formula	symmetry	system	theory	remark	result	experiment
Sr2Zn4GeSi3	P-4m2	+1% biaxial strain in the (001) plane	r2SCAN	-	DOS within ~0.2 eV of E_F 0.199 states/eV per atom; elastic strain energy 1.695 meV atom⁻¹; mean in-plane stress (negative in compression) 1.352 GPa	-
YTaIr2Sb2	Pmn2_1	-	PBEsol	-	volume per atom 21 Å³/atom	-
Sr2TiPbO6	R-3	-	PBEsol	-	calculated density 6.640 g/cm3; average nearest-neighbor distance 2.083 Å; cell length a 5.748 Å; cell length c 13.80 Å; mean Ti-site bond distance (CN = 6) 1.956 Å	-
La2ScAlO6	R-3	-	HSE12s	-	calculated direct gap E_g,dir 6.366 eV; median energy of optical transitions 10.52 eV	-
Cr2AgN	Pmmn	-	HSE12	not the ground state	largest on-site spin moment 2.945 μ_B	-
NaPbCoH6	F-43m	-	HSE06	-	volume per atom 10 Å³/atom	-
CuNi2Se4	C2/m	lattice fixed to that of CuFe2Se4	PBEsol	-	DOS within ~0.2 eV of E_F 0.621 states/eV per atom	-
enstatite (magnesium metasilicate)	-	[010]–[001] shear strain: +4.5%	PBEsol+D3(BJ)	-	calculated direct gap E_g,dir 4.704 eV	unstrained MgSiO3 (enstatite, Pbca): band gap 8.8 eV (300 K, normal-incidence specular reflectance)